Calculated properties

iridium diphosphide(010) surface (space group P2<sub>1</sub>/c, no. 14), 8.7 Å slab
functional: r2SCAN
mean distance to the nearest neighbour: 2.235 Å
distance between the film's outermost nuclei: 7.376 Å
shortest distance between two atoms: 2.195 Å

Sc<sub>5</sub>SbSe<sub>5</sub>, (100) surface slab, film thickness ~12 Å, plane indexed on the ordered lattice, Bi replacing the outermost Sc atoms
functional: PBEsol
mean distance to the nearest neighbour: 2.640 Å
height between the outermost atoms: 11.62 Å
distance from a replaced site to the nearest atom of the rest of the film: 2.649 Å